First-principles data

low quartz (silicon(IV) oxide), H_i–Hf_Si center, total magnetic moment 1 μB for q = 0 and 0 μB for q = -1, metastable configuration at q = 0 by r²SCAN (remark: one charge is never the lowest (negative U); such energies were too low in their lab check) -> classical (Franck-Condon) emission energy for radiative electron capture at charge 0 0.44 eV, vertical photoionisation energy for electron release from charge state -1 5.37 eV, photon energy of vertical emission on hole capture at charge -1, if radiative 1.24 eV, vertical optical ionization energy, hole to the valence band, initial charge state 0 6.17 eV
m-hafnium dioxide, Fe_Hf center, total magnetic moment 5 μB for q = -1 and 4 μB for q = -2 by HSE (remark: such energies were too low in their lab check) -> classical (Franck-Condon) emission energy for radiative electron capture at charge -1 1.22 eV, vertical photoionisation energy for electron release from charge state -2 3.10 eV
elemental silicon, Te_Si center, total magnetic moment 0 μB for q = +2 and 1 μB for q = +1 by HSE (remark: such energies were too low in their lab check) -> classical (Franck-Condon) emission energy for radiative electron capture at charge +2 0.38 eV, vertical photoionisation energy for electron release from charge state +1 0.43 eV, photon energy of vertical emission on hole capture at charge +1, if radiative 0.70 eV, vertical optical ionization energy, hole to the valence band, initial charge state +2 0.76 eV
4H-SiC (P63mc), Ag on Si's site, on the hexagonal site of Si, net spin 1 μB at charge -2 and 0 μB at charge -3, in a metastable form at charge -3 by HISS (remark: such values missed their lab check) -> classical (Franck-Condon) emission energy for radiative electron capture at charge -2 0.55 eV, vertical photoionisation energy for electron release from charge state -3 1.16 eV, photon energy of vertical emission on hole capture at charge -3, if radiative 2.52 eV, vertical optical ionization energy, hole to the valence band, initial charge state -2 3.13 eV
β-trisilicon tetranitride (#176), Pt_Si center, total magnetic moment 0 μB for q = 0 and 1 μB for q = -1 by HSE (remark: such energies were too low in their lab check) -> classical (Franck-Condon) emission energy for radiative electron capture at charge 0 2.92 eV, vertical photoionisation energy for electron release from charge state -1 4.50 eV, photon energy of vertical emission on hole capture at charge -1, if radiative 1.27 eV, vertical optical ionization energy, hole to the valence band, initial charge state 0 2.85 eV
gallium mononitride, Os_Ga center, total magnetic moment 2 μB for q = +3 and 1 μB for q = +2 by r²SCAN (remark: such energies were too low in their lab check) -> classical (Franck-Condon) emission energy for radiative electron capture at charge +3 1.83 eV, vertical optical ionization energy, hole to the valence band, initial charge state +3 0.54 eV